{"compound": "ZrSeTe", "space_group": "R3m, rhombohedral", "method": "PBE+D3(BJ)", "volume [Å³ per atom]": 26.8}
{"compound": "ordered Sn0.125Si0.375Ge0.5", "space_group": "Amm2, orthorhombic", "method": "LDA", "volume [Å³ per atom]": 22.1}